At the r2SCAN meta-GGA level, the point defect Ti_V in ScVO4 (Cmcm, No. 63) (1 in 6) shows a total spin magnetic moment of the cell of 1 μB and a maximum local spin moment of 0.286 μB. At the WC level, a thin (10-10)-oriented layer of Ca2Cu3 (about 11 Å thick, with Sr for the outermost Ca) shows a WF of 2.16 eV. According to rev-vdW-DF2, Bi substituting for Sn (site 2 of 3) in CaNb6Sn6 (P6/mmm) (1 in 18) has a N(E) within ~0.4 eV of E_F of 0.516 states/eV per atom. According to HSE06 hybrid DFT, Mg3PdCu (Cmcm) (remark: doubtful: it includes the strain energy of another functional's geometry) has a heat of formation of -0.40 eV/atom. According to HISS, the (100) face of In4AlSb5 (I-4m2, No. 119) (6.9 Å film) has an electron affinity χ of 4.40 eV. At the HSE06 hybrid DFT level, the point defect V_As^0 in SrRu2GeAs (I4mm, No. 107) (25-atom cell, from the pure elements) (remark: doubtful: it includes the strain energy of another functional's geometry) shows a formation energy of 5.14 eV. At the MACE-MPA-0+D3(BJ) (machine-learned potential) level, a neutral O vacancy (6-fold site) in Ba2Sc2O5 (Ima2) (36-atom cell, from the pure elements) shows a formation energy of 5.00 eV. At the DFT-LDA level, the point defect V_S^0 (site 3 of 4) in W2S2SeTe (P3m1, No. 156) (36-atom cell) shows a total spin magnetic moment of the cell of 0.000 μB and a maximum local spin moment of 0.000 μB. At the DFT (PBEsol) level, Mg9InSn2 (P4/mmm, No. 123) shows a N(E) within ~0.4 eV of E_F of 0.390 states/eV per atom. According to MS-PBEl, Rh4GaAl3 (P4/mmm) has a N(E) within ~0.4 eV of E_F of 0.333 states/eV per atom. At the BEEF-vdW level, the (010) face of In2ZrF6 (C2/m, No. 12) (15.5 Å film) shows a calculated minimum direct band gap of 3.578 eV. At the TM level, Sc substituting for Cr in Cr2GaC MAX phase (P63/mmc) (1 in 16) (remark: doubtful: it includes the strain energy of another functional's geometry) shows a substitutional energy of -0.41 eV. According to DFT-LDA, the (110) surface of TiIrO4 (I41md) (9.3 Å film) has an ionization energy of 6.90 eV. According to r2SCAN meta-GGA, MgYLuNi9 (R3m) has a stiffness matrix element C13 of 92.70 GPa, a stiffness matrix element C33 of 274.8 GPa, a stiffness matrix element C44 of 66.61 GPa, a maximum local spin moment of 0.402 μB, a ΔE_mix vs. R3m MgY2Ni9 and R3m MgLu2Ni9 of -7.003 meV/atom and a Poisson's ratio ν_H in the Hill approximation of 0.301. According to HSEsol+SOC, TiIn2 (Cmmm) has a calculated electronic band gap of 0.00 eV. At the DFT (PBEsol) level, CaY2Ru (P4/mmm, No. 123) (remark: without LO-TO splitting) shows a highest Γ-point phonon frequency of 192 1/cm.